DFT results

[r²SCANh] tetragonal NbCsN2 (space group I-42d): calculated lowest direct bandgap = 2.74 eV, crystallographic density Dx = 5.01 g/cm³, energy above the convex hull of competing phases = -251 meV/atom